At the DFT (r2SCAN) level, Ca8Ni (space group P-6m2) shows a D_calc of 1.80 g/cc, an energy above the convex hull of competing phases of 16 meV per atom, an E_coh of 2.37 eV/atom and an electronic density of states at the Fermi level N(E_F) of 0.90 per eV per atom.
According to DFT (PBE), Cs3AsO4 (space group Pmmn) has a D_calc of 4.52 g/cc, an energy above the convex hull of competing phases of 10 meV per atom and an E_coh of 3.86 eV/atom.
At the DFT (r2SCAN) level, BaAl3Ge3 (space group Pm-3n) shows a D_calc of 4.12 g/cc, an energy above the convex hull of competing phases of 74 meV per atom, an E_coh of 3.77 eV/atom and an electronic density of states at the Fermi level N(E_F) of 0.14 per eV per atom.
At the r²SCAN+rVV10 level, Cs3Cl2 (space group R-3m) shows a D_calc of 2.88 g/cc, an energy above the convex hull of competing phases of 59 meV per atom, an E_coh of 2.81 eV/atom and an electronic density of states at the Fermi level N(E_F) of 0.22 per eV per atom.
According to DFT (PBE), beta-thallium(I) orthovanadate has a D_calc of 7.10 g/cc, an energy above the convex hull of competing phases of -37 meV per atom and an E_coh of 4.53 eV/atom.
At the DFT (r2SCAN) level, CsCoS2 (space group Cmce) shows a D_calc of 3.73 g/cc, an energy above the convex hull of competing phases of 23 meV per atom and an E_coh of 3.67 eV/atom.
According to DFT (r2SCAN), orthorhombic sodium borofluoride has a D_calc of 2.62 g/cc, an energy above the convex hull of competing phases of -196 meV per atom and an E_coh of 4.98 eV/atom. When it is measured, the density is 2.47 g/cm³ (orthorhombic).
According to DFT (r2SCAN), K3Ir2O7 (space group I4/mmm) has a D_calc of 6.29 g/cc, an E_coh of 4.23 eV/atom and an electronic density of states at the Fermi level N(E_F) of 0.252 per eV per atom.
At the DFT (PBE) level, orthorhombic dysprosium orthoaluminate shows a D_calc of 7.56 g/cc and an energy above the convex hull of competing phases of 13 meV per atom. As measured, it has a density of 7.702 g/cm³ (perovskite, from unit-cell volume).
At the r²SCAN+rVV10 level, Cs2Sn2S5 (space group C2/c) shows a D_calc of 3.99 g/cc, an energy above the convex hull of competing phases of 23 meV per atom and an E_coh of 3.58 eV/atom.
According to DFT (r2SCAN), Cs2Os2O9 (space group R-3m) has a D_calc of 4.87 g/cc and an E_coh of 4.59 eV/atom.
At the DFT (r2SCAN) level, Sc2P (space group R-3m) shows a D_calc of 3.06 g/cc, an E_coh of 4.88 eV/atom and an electronic density of states at the Fermi level N(E_F) of 0.82 per eV per atom.
According to r²SCAN+U, Mn3F8 (space group C2) has a D_calc of 3.30 g/cc.
According to DFT (PBE), Cs2HgSn (space group Cmcm) has a D_calc of 5.01 g/cc, an energy above the convex hull of competing phases of 12 meV per atom and an E_coh of 1.47 eV/atom.
According to DFT (r2SCAN), RbLiO (space group Pnma) has a D_calc of 3.56 g/cc, an energy above the convex hull of competing phases of 0 meV per atom and an E_coh of 3.24 eV/atom.
At the DFT (r2SCAN) level, EuB2O3F2 (space group P63cm) shows a D_calc of 5.46 g/cc, an energy above the convex hull of competing phases of 37 meV per atom and an E_coh of 6.20 eV/atom.
According to DFT (r2SCAN), BeCO3 (space group P213) has a D_calc of 1.48 g/cc, an energy above the convex hull of competing phases of 146 meV per atom and an E_coh of 5.90 eV/atom.
According to DFT (r2SCAN), BiMg2AlO6 (space group R3) has a D_calc of 5.90 g/cc, an energy above the convex hull of competing phases of 25 meV per atom and an E_coh of 4.98 eV/atom.
At the r²SCAN+rVV10 level, Mn4Rh3Te4 (space group Amm2) shows a D_calc of 7.77 g/cc, an E_coh of 4.19 eV/atom and an electronic density of states at the Fermi level N(E_F) of 0.375 per eV per atom.
According to DFT (r2SCAN), LiCu5Si2 (space group Pmm2) has a D_calc of 6.76 g/cc, an energy above the convex hull of competing phases of 43 meV per atom, an E_coh of 3.91 eV/atom and an electronic density of states at the Fermi level N(E_F) of 0.26 per eV per atom.
According to r²SCAN+U, Ba4Cu3FeO8 (space group P42/mmc) has a D_calc of 6.22 g/cc and an energy above the convex hull of competing phases of 13 meV per atom.
According to DFT (r2SCAN), KLu2F7 (space group Cmmm) has a D_calc of 5.34 g/cc, an energy above the convex hull of competing phases of 38 meV per atom and an E_coh of 5.65 eV/atom.
At the DFT (r2SCAN) level, LuFe4Si2 (space group P42/mnm) (nonmagnetic calculation) shows a D_calc of 8.57 g/cc, an E_coh of 4.74 eV/atom and an electronic density of states at the Fermi level N(E_F) of 1.48 per eV per atom.
At the DFT (PBE) level, Hf2Ga3 (space group Fdd2) shows a D_calc of 10.55 g/cc, an energy above the convex hull of competing phases of -14 meV per atom, an E_coh of 4.63 eV/atom and an electronic density of states at the Fermi level N(E_F) of 0.47 per eV per atom.
According to r²SCAN+rVV10, Mg(OH)2·H2O (space group C2) has a D_calc of 2.05 g/cc and an E_coh of 4.02 eV/atom.
At the DFT (r2SCAN) level, Ba2CuFeS4 (space group P-1) shows a D_calc of 4.30 g/cc, an energy above the convex hull of competing phases of 72 meV per atom, an E_coh of 4.47 eV/atom and an electronic density of states at the Fermi level N(E_F) of 0.32 per eV per atom.
At the DFT (r2SCAN) level, LiLuPb (space group P63/mmc) shows a D_calc of 9.57 g/cc, an E_coh of 3.47 eV/atom and an electronic density of states at the Fermi level N(E_F) of 0.198 per eV per atom.
According to DFT (r2SCAN), Li3(CO3)F (space group P63mc) has a D_calc of 2.19 g/cc, an energy above the convex hull of competing phases of 115 meV per atom and an E_coh of 4.91 eV/atom.
According to DFT (r2SCAN), TiV2Co3B3 (space group Amm2) has a D_calc of 6.84 g/cc, an E_coh of 5.80 eV/atom and an electronic density of states at the Fermi level N(E_F) of 0.161 per eV per atom.
According to DFT (r2SCAN), RbCu2F5 (space group C2/c) has a D_calc of 4.39 g/cc, an energy above the convex hull of competing phases of 21 meV per atom and an E_coh of 3.77 eV/atom.
At the DFT (PBE) level, trilithium tantalate (space group Pmn21) shows a D_calc of 4.74 g/cc, an energy above the convex hull of competing phases of 9 meV per atom and an E_coh of 5.68 eV/atom.
At the DFT (r2SCAN) level, Ca2OsH6 (space group Fm-3m) shows a D_calc of 4.89 g/cc, an energy above the convex hull of competing phases of -257 meV per atom and an E_coh of 3.63 eV/atom.